{"formula": "C11H11N5O5", "sg": "P-1", "xc": "r2SCAN + SOC", "magnitude of the valence-band spin splitting [meV]": 0.00, "VB spin-splitting coefficient α [eV Å]": 0.00, "SOC-induced conduction-band spin splitting [meV]": 0.00, "CB spin-splitting coefficient α [eV Å]": 0.00}
{"formula": "C₁₅H₁₄N₄O₄", "sg": "P-1", "xc": "r2SCAN + SOC", "magnitude of the valence-band spin splitting [meV]": 0.00, "VB spin-splitting coefficient α [eV Å]": 0.00, "SOC-induced conduction-band spin splitting [meV]": 0.00, "CB spin-splitting coefficient α [eV Å]": 0.00}
{"formula": "ThMnKS₃", "sg": "Cmcm", "xc": "r2SCAN+rVV10", "density of states at the Fermi level with spin-orbit coupling [per eV per atom]": 0.21}
{"formula": "MnTa₂Ti", "sg": "P4/mmm", "xc": "r2SCAN", "Ta–Mn nearest-neighbor distance [Å]": 2.64, "Ti–Ta nearest-neighbor distance [Å]": 2.85}
{"formula": "Cu₂BaSi₂O₇", "sg": "Pnma", "xc": "r2SCAN", "stiffness coefficient c44 [GPa]": 61.8, "stiffness coefficient c55 [GPa]": 42.0, "stiffness coefficient c66 [GPa]": 47.2}
{"formula": "Sn₂Ga₂Y", "sg": "Cmcm", "xc": "r2SCAN", "interband contribution to ε_2 at 3 eV": 15, "interband contribution to ε_2 at 5 eV": 4.6}
{"formula": "C₂₀H₂₆O₁₆Zn₂", "sg": "P-1", "xc": "r2SCAN+rVV10", "electron effective mass at 3° from the a axis [m_e]": 2.1, "electron effective mass at 4° from c* [m_e]": 6.6, "electron effective mass at 8° from the b axis [m_e]": 16}
{"formula": "Ga₂Pd₂Mg₂La", "sg": "R-3m", "xc": "r2SCAN", "electric field gradient V_zz at Ga [×10²¹ V/m²]": 11.7, "asymmetry parameter of the electric field gradient at Ga": 0.00, "size of the Ga NMR quadrupolar coupling C_Q [MHz]": 48.5, "highest NQR transition frequency for Ga [MHz]": 24.3}
{"formula": "C₁₄H₂₈N₄O₁₈S₂V₂", "sg": "P-1", "xc": "r2SCAN+rVV10", "stiffness coefficient c24 [GPa]": 0.2, "stiffness coefficient c25 [GPa]": 5.7, "stiffness coefficient c26 [GPa]": 3.3, "stiffness coefficient c34 [GPa]": 0.4, "stiffness coefficient c35 [GPa]": 3.1, "stiffness coefficient c36 [GPa]": 5.8}
{"formula": "Na3AgH4", "sg": "Pmn21", "xc": "r2SCAN shifted to the HSE06 gap", "static refractive index n(0)": 1.86, "ε_inf": 3.47, "index of refraction at 589 nm": 1.95, "long-wavelength birefringence": 0.013, "Δn(589 nm)": 0.018, "Abbe value": 13}
{"formula": "NbVCo2Si2", "sg": "Pm", "xc": "r2SCAN", "V/N [Å3/atom]": 13.8}
{"formula": "Cu₂Pd₉Te", "sg": "P4/mmm", "xc": "HSE06", "maximum absolute site-projected moment within Pd spheres [μB]": 0.38}